First-principles data

post-spinel NaV2O4 by DFT (r2SCAN) => D_calc 4.50 g cm⁻³, energy relative to competing phases -20 meV/atom, E_coh per atom 5.68 eV per atom, DOS(EF) 0.30 per eV per atom
Mn3Ni8Al5 (Pm-3m) by DFT (r2SCAN) => calculated VBM–CBM gap 0.00 eV
Nb4Fe2Ge (Cmmm, #65) by DFT (r2SCAN) => largest atom-resolved magnetic moment 2.35 Bohr magnetons, magnetisation μ0M 0.00 T, magnitude of the spin polarization at the Fermi level 0.00 %, magnetic energy difference ΔE = E_other − EFM (lowest-energy other order) -12 meV per magnetic atom
SrLaNiCoO6 (I-4) by DFT (r2SCAN) (remark: the magnetic order is undecided) => magnetic moment per atom 0.00 μB/atom
aluminum selenide (Al2Se3) (R-3c, #167) by derived from r2SCAN and from the RPA on formation and cohesion (on r2SCAN's orbitals) => formation energy difference (RPA − DFT) -0.09 eV per atom
Sn2Ge (C2/m, #12), (100) face by DFT (r2SCAN) => WF 4.55 eV
TiRuO4 (I4_1md, #109) by r2SCAN+U => largest atom-resolved magnetic moment 0.97 Bohr magnetons, magnetisation μ0M 0.00 T, magnitude of the spin polarization at the Fermi level 0.00 %, magnetic energy difference ΔE = E_other − EFM (lowest-energy other order) -137 meV per magnetic atom
In3As5O12 (I-43m, #217), start: HSE06 by GW (G0W0 from HSE06) => calculated VBM–CBM gap 4.77 eV